Computed values

According to DFT-PBEsol, a (100)-oriented surface of La3Sc in Imm2, no. 44 (9.0 Å film) has an average DOS within approximately ±0.2 eV of the Fermi level of 1.770 states/eV per atom.